Simulation summary

With hybrid DFT (HSE06), we obtain for Mg2V2O7 in P-1 (-1% uniaxial strain along [010]) a calculated direct gap Eg,dir of 4.566 eV, a hole effective mass (harmonic mean over directions) of 2.747 m_e, an energy relative to the unstrained structure of 0.476 meV/atom and a tension-positive uniaxial stress of -1.203 GPa.
With HSE06+D3(BJ), we obtain for C₃S₈ in P-1 (under 1.5 GPa pressure) a calculated direct gap Eg,dir of 2.420 eV.
With GW (G₀W₀@PBE), we obtain for BaPbTi2O6 in Pmm2 a calculated direct gap Eg,dir of 4.113 eV.
With HSEsol, we obtain for Cu₂CdGeTe₄ in I-4 (-3% isotropic strain within the (001) plane) a calculated direct gap Eg,dir of 0.410 eV.